Calculated properties

[DFT (r2SCAN)] ferroelectric orthorhombic HfO₂, interstitial Ti diffusion, path: the lowest for long-range travel along one line, charge +2 (remark: depends on the cell's size; a change of spin could lower the barrier; the supercell may bias an open shell's anisotropy; not checked against measurements): lowest principal value of the saddle's elastic dipole less the ground state's orientation average (positive if it expands the crystal) = -17.3 eV, middle principal value of the saddle's elastic dipole less the ground state's orientation average (positive if it expands the crystal) = -4.0 eV, highest principal value of the saddle's elastic dipole less the ground state's orientation average (positive if it expands the crystal) = 13.8 eV
[DFT (r2SCAN)] hafnon (HfSiO₄), vacancy-assisted diffusion of substitutional F on O sites, path: the lowest for long-range travel, charge +1 (remark: a rival form or path lies close; not checked against measurements): lowest principal value of the saddle's elastic dipole less the ground state's orientation average (positive if it expands the crystal) = -3.1 eV, middle principal value of the saddle's elastic dipole less the ground state's orientation average (positive if it expands the crystal) = -1.7 eV, highest principal value of the saddle's elastic dipole less the ground state's orientation average (positive if it expands the crystal) = 5.0 eV
[DFT (PBEsol)] HfZrO4 (space group Pc), Na migration by the interstitial mechanism, an ordered alloy, path: the lowest for long-range travel along one line, charge +1 (remark: a rival form or path lies close; not checked against measurements): lowest principal value of the saddle's elastic dipole less the ground state's orientation average (positive if it expands the crystal) = -7.2 eV, middle principal value of the saddle's elastic dipole less the ground state's orientation average (positive if it expands the crystal) = 3.5 eV, highest principal value of the saddle's elastic dipole less the ground state's orientation average (positive if it expands the crystal) = 19.2 eV
[hybrid DFT (HSE06)] 4H-SiC (space group P6₃mc), interstitial Sb diffusion, path: the lowest for long-range travel within one plane, charge +3 (remark: a rival form or path lies close; not checked against measurements): lowest principal value of the saddle's elastic dipole less the ground state's orientation average (positive if it expands the crystal) = -3.5 eV, middle principal value of the saddle's elastic dipole less the ground state's orientation average (positive if it expands the crystal) = -3.1 eV, highest principal value of the saddle's elastic dipole less the ground state's orientation average (positive if it expands the crystal) = 14.5 eV
[hybrid DFT (HSE06)] InP, interstitial Sn diffusion, path: the lowest for long-range travel, charge +2 (remark: a rival form or path lies close; the same calculation in r2SCAN missed its lab check): lowest principal value of the saddle's elastic dipole less the ground state's orientation average (positive if it expands the crystal) = -6.8 eV, middle principal value of the saddle's elastic dipole less the ground state's orientation average (positive if it expands the crystal) = -4.6 eV, highest principal value of the saddle's elastic dipole less the ground state's orientation average (positive if it expands the crystal) = 9.8 eV
[DFT (PBEsol)] wurtzite BeO (space group P63mc), Cu migration by the vacancy mechanism, path: the lowest for long-range travel within one plane, on Be's site, paired with a vacancy of Be, charge -2 (remark: a rival form or path lies close; the supercell may bias an open shell's anisotropy; not checked against measurements): lowest principal value of the saddle's elastic dipole less the ground state's orientation average (positive if it expands the crystal) = -5.0 eV, middle principal value of the saddle's elastic dipole less the ground state's orientation average (positive if it expands the crystal) = -3.6 eV, highest principal value of the saddle's elastic dipole less the ground state's orientation average (positive if it expands the crystal) = 7.8 eV
[DFT (r2SCAN)] GaP, interstitial Si diffusion, path: the lowest for long-range travel, charge +2 (remark: a rival form or path lies close; not checked against measurements): lowest principal value of the saddle's elastic dipole less the ground state's orientation average (positive if it expands the crystal) = -10.4 eV, middle principal value of the saddle's elastic dipole less the ground state's orientation average (positive if it expands the crystal) = -4.1 eV, highest principal value of the saddle's elastic dipole less the ground state's orientation average (positive if it expands the crystal) = 13.1 eV
[DFT (r2SCAN)] Al, vacancy-assisted diffusion of substitutional Mo on Al sites, path: the lowest for long-range travel (remark: the same calculation in PBEsol missed its lab check): lowest principal value of the saddle's elastic dipole less the ground state's orientation average (positive if it expands the crystal) = -4.4 eV, middle principal value of the saddle's elastic dipole less the ground state's orientation average (positive if it expands the crystal) = 1.0 eV, highest principal value of the saddle's elastic dipole less the ground state's orientation average (positive if it expands the crystal) = 7.1 eV
[hybrid DFT (HSE06)] GaAs, interstitial Ti diffusion, path: the lowest for long-range travel, charge +1 (remark: the same calculation in r2SCAN missed its lab check): lowest principal value of the saddle's elastic dipole less the ground state's orientation average (positive if it expands the crystal) = 2.2 eV, middle principal value of the saddle's elastic dipole less the ground state's orientation average (positive if it expands the crystal) = 5.5 eV, highest principal value of the saddle's elastic dipole less the ground state's orientation average (positive if it expands the crystal) = 7.9 eV
[DFT (PBEsol)] cubic NiSi₂ (space group Fm-3m), vacancy-assisted diffusion of substitutional P on Si sites, path: the lowest for long-range travel (remark: not checked against measurements): lowest principal value of the saddle's elastic dipole less the ground state's orientation average (positive if it expands the crystal) = 1.0 eV, middle principal value of the saddle's elastic dipole less the ground state's orientation average (positive if it expands the crystal) = 1.7 eV, highest principal value of the saddle's elastic dipole less the ground state's orientation average (positive if it expands the crystal) = 4.4 eV
[DFT (r2SCAN)] CaF2-type CoSi₂, vacancy-assisted diffusion of substitutional B on Si sites, path: the lowest for long-range travel (remark: a rival form or path lies close; not checked against measurements): lowest principal value of the saddle's elastic dipole less the ground state's orientation average (positive if it expands the crystal) = -3.7 eV, middle principal value of the saddle's elastic dipole less the ground state's orientation average (positive if it expands the crystal) = -1.2 eV, highest principal value of the saddle's elastic dipole less the ground state's orientation average (positive if it expands the crystal) = 14.8 eV
[hybrid DFT (HSE06)] GaN, interstitial Au diffusion, path: the lowest for long-range travel within one plane, charge +1 (remark: not checked against measurements): lowest principal value of the saddle's elastic dipole less the ground state's orientation average (positive if it expands the crystal) = -8.4 eV, middle principal value of the saddle's elastic dipole less the ground state's orientation average (positive if it expands the crystal) = -0.8 eV, highest principal value of the saddle's elastic dipole less the ground state's orientation average (positive if it expands the crystal) = 13.8 eV